compound, space group, method, mean density of states in a window of roughly ±0.2 eV centred on EF [states/eV per atom]
MoCoAs2, P6_3/mmc, r2SCAN, 0.497